DFT results

## HfTiPd4 [P4/mmm]
r2SCAN results
volume: 16.0 Å³ per atom

## molybdic anhydride-II, [100], [010] shear strain component = +3%
HSE06 results
calculated band gap: 3.18 eV
experiment: unstrained MoO3 (Pnma): optical gap = 3.05 eV

## orthorhombic K2AgCl [Cmcm, no. 63], [001], [100] shear strain component = +2.25%
GAM results
energy relative to the unstrained cell: 0.536 meV/atom
shear stress: 0.204 GPa

## orthorhombic C5BCl2MnO5 [Fdd2, no. 43], under 3 GPa
r2SCAN+D3(BJ) results
remark: doubtful
hole mass (harmonic mean over directions): 6.497 m_e